Computed values

LAK on r2SCAN geometries predicts that a Zn atom (bonded to 5 O; to 4 O without the defect; 2.49 Å from the defect) at interstitial H (charge -1; as a hydroxyl; nearest metals Zn at 2.3 Å, Zn at 2.5 Å, Zn at 2.5 Å, Zn at 2.6 Å and Ga at 2.9 Å) in In-Ga-Zn oxide (amorphous, 1:1:4 metal atomic ratio) (remark: such values missed their lab check; a learned potential made the glass; it may ionize in a larger cell; metals trap two of the electrons, and in HSE06 such forms are almost never as stable as charge +1; includes a lasting rearrangement of the glass) has a ⁶⁷Zn quadrupolar coupling constant C_Q of 18.0 MHz.

HSE06 on r2SCAN geometries gives a Zn atom (bonded to 4 O; 3.85 Å from the defect) at interstitial H (charge +1; as a hydroxyl; nearest metals Zn at 2.4 Å, Zn at 2.4 Å, Zn at 2.5 Å, In at 2.7 Å and Zn at 2.7 Å) in amorphous In-Zn oxide (In:Zn = 1:5) (remark: such values missed their lab check; a learned potential made the glass) a ⁶⁷Zn quadrupolar coupling constant C_Q of -9.6 MHz.

r²SCAN gives a Zn atom (bonded to 4 O at 1.92 to 2.10 Å) (the higher in coupling of 2 such) in gallium zinc oxide (amorphous, 1 Ga per 2 Zn) (quenched sample no. 6, free of defects) (remark: such values missed their lab check; a learned potential made the glass) a ⁶⁷Zn quadrupolar coupling constant C_Q of 18.7 MHz and a η (EFG) of 0.76.

HSE06 on r2SCAN geometries gives a Zn atom (bonded to 4 O at 1.88 to 2.07 Å) in indium zinc oxide (amorphous, 1 In per 1 Zn) (quenched sample no. 6, free of defects) (remark: such values missed their lab check; a learned potential made the glass) a ⁶⁷Zn quadrupolar coupling constant C_Q of -32.1 MHz.

HSE06 on r2SCAN geometries gives a Zn atom (bonded to 4 O; 3.64 Å from the defect) at an O vacancy (charge 0; the missing O was bonded to 2 In and 1 Zn; nearest metals In at 1.7 Å, In at 2.2 Å, Zn at 2.4 Å, In at 3.0 Å and In at 3.1 Å) in amorphous In-Ga-Zn oxide (In:Ga:Zn = 2:1:3) (remark: such values missed their lab check; a learned potential made the glass) a ⁶⁷Zn quadrupolar coupling constant C_Q of 13.2 MHz.

r²SCAN gives a Zn atom (bonded to 4 O; 3.53 Å from the defect) at an O vacancy (charge 0; the missing O was bonded to 2 Ga and 1 Zn; nearest metals Ga at 1.6 Å, Ga at 1.8 Å, Zn at 2.5 Å, Zn at 3.0 Å and Zn at 3.4 Å) in gallium zinc oxide (amorphous, 1 Ga per 5 Zn) (remark: such values missed their lab check; a learned potential made the glass) a ⁶⁷Zn quadrupolar coupling constant C_Q of -11.8 MHz and a η (EFG) of 0.54.

r²SCAN predicts that a Zn atom (bonded to 4 O; 3.91 Å from the defect) at an O vacancy (charge 0; the missing O was bonded to 1 In and 2 Ga; nearest metals In at 1.6 Å, Ga at 1.7 Å, Ga at 2.2 Å, Zn at 3.4 Å and Zn at 3.5 Å) in In-Ga-Zn oxide (amorphous, 2:1:1 metal atomic ratio) (remark: such values missed their lab check; a learned potential made the glass) has a ⁶⁷Zn quadrupolar coupling constant C_Q of -18.8 MHz and a η (EFG) of 0.35.

LAK on r2SCAN geometries predicts that a Zn atom (bonded to 4 O; 3.03 Å from the defect) at interstitial H (charge -1; as a hydroxyl; nearest metals Zn at 2.4 Å, In at 2.5 Å, Zn at 2.6 Å, In at 2.7 Å and Zn at 2.7 Å) in indium zinc oxide (amorphous, 1 In per 2 Zn) (remark: such values missed their lab check; a learned potential made the glass; it may ionize in a larger cell; metals trap two of the electrons, and in HSE06 such forms are almost never as stable as charge +1) has a ⁶⁷Zn quadrupolar coupling constant C_Q of -7.9 MHz.

HSE06 on r2SCAN geometries gives a Zn atom (with a share of the trapped electrons; neighbours O at 1.92, 2.00 and 2.02 Å; nearest metal Zn at 2.41 Å; 1.82 Å from the defect) at an O vacancy with one H 3.7 Å away (charge -1; as H on metal; the missing O was bonded to 1 In and 2 Zn; the metals nearest to the vacant site are Zn at 1.7 Å, In at 1.8 Å, Zn at 1.8 Å, Zn at 3.0 Å and In at 3.4 Å) in indium zinc oxide (amorphous, 2 In per 1 Zn) (remark: such values missed their lab check; a learned potential made the glass; it may ionize in a larger cell; metals trap two of the electrons, and in HSE06 such forms are almost never as stable as charge +1) a ⁶⁷Zn quadrupolar coupling constant C_Q of -10.3 MHz and a η (EFG) of 0.82.

r²SCAN gives a Zn atom (bonded to 4 O at 1.91 to 2.01 Å) in indium zinc oxide (amorphous, 5 In per 1 Zn) (quenched sample no. 6, free of defects) (remark: such values missed their lab check; a learned potential made the glass) a ⁶⁷Zn quadrupolar coupling constant C_Q of 18.6 MHz and a η (EFG) of 0.33.

r²SCAN gives a Zn atom (bonded to 4 O; 2.89 Å from the defect) at interstitial H (charge -1; as H on metal; nearest metals Zn at 1.7 Å, In at 1.9 Å, Zn at 2.2 Å, In at 2.5 Å and Zn at 2.9 Å) in indium zinc oxide (amorphous, 1 In per 3 Zn) (remark: such values missed their lab check; a learned potential made the glass; usually not the lowest form at this charge; the sign means little, as η is near 1) a ⁶⁷Zn quadrupolar coupling constant C_Q of -15.5 MHz and a η (EFG) of 0.96.

r²SCAN gives a Zn atom (bonded to 4 O at 1.90 to 1.97 Å) in gallium zinc oxide (amorphous, 2 Ga per 1 Zn) (quenched sample no. 8, free of defects) (remark: such values missed their lab check; a learned potential made the glass) a ⁶⁷Zn quadrupolar coupling constant C_Q of 19.0 MHz and a η (EFG) of 0.18.